{"formula": "monoclinic C7H8O", "sg": "No. 4", "xc": "HSE06+D3(BJ)", "calculated smallest direct gap [eV]": 5.351, "hole mass (harmonic mean over directions) [m_e]": 2.226}
{"formula": "β-tetrathiafulvalene (C6H4S4)", "case": "at 1 GPa", "xc": "rVV10", "calculated smallest direct gap [eV]": 1.483}
{"formula": "monoclinic ordered Zn0.5Cd0.5Sn2O3", "sg": "No. 6", "case": "at 2.5 GPa", "xc": "PBEsol", "calculated smallest direct gap [eV]": 0.933}
{"formula": "CsAuHgS2", "sg": "Cmme", "xc": "WC", "calculated smallest direct gap [eV]": 1.737}
{"formula": "C16H16N2O4", "sg": "P-1", "xc": "rVV10", "calculated smallest direct gap [eV]": 3.095}
{"formula": "Cu2HgZrS2Te2", "sg": "C2", "xc": "HSE06", "calculated smallest direct gap [eV]": 1.136}
{"formula": "monoclinic ordered CuSbSe0.75S0.25Te", "sg": "No. 6", "case": "-1% biaxial strain in the (001) plane", "xc": "r2SCANh", "calculated smallest direct gap [eV]": 1.059}
{"formula": "fergusonite LuNbO4", "sg": "No. 15", "case": "+1.5% biaxial strain in the (001) plane", "xc": "PBEsol", "calculated smallest direct gap [eV]": 3.735}
{"formula": "cubic Sr2ScAuO6", "sg": "No. 225", "xc": "HSE06", "calculated smallest direct gap [eV]": 3.155}
{"formula": "AlVO4", "sg": "Cmcm", "xc": "HSE06", "calculated smallest direct gap [eV]": 4.835, "hole mass (harmonic mean over directions) [m_e]": 1.844}
{"formula": "tetragonal ordered PbS0.4Se0.2Te0.4", "sg": "No. 107", "case": "at 2 GPa", "xc": "HSEsol", "calculated smallest direct gap [eV]": 0.615}
{"formula": "rhombohedral Pb2AlTaO6", "sg": "No. 148", "xc": "HSE06", "calculated smallest direct gap [eV]": 4.389}
{"formula": "monoclinic ordered Hg0.5Zn0.5S0.5Se0.5", "sg": "No. 8", "xc": "HSE12s", "calculated smallest direct gap [eV]": 1.260}
{"formula": "Zr3TiO8", "sg": "I-42m", "case": "+1.6% biaxial strain in the (001) plane, other dimensions held", "xc": "GW (G0W0 from r2SCAN)", "calculated smallest direct gap [eV]": 5.237}
{"formula": "rhombohedral GeC", "sg": "No. 160", "xc": "HSE06", "calculated smallest direct gap [eV]": 4.309}
{"formula": "hexagonal KS", "sg": "No. 189", "xc": "HSE06", "calculated smallest direct gap [eV]": 2.984}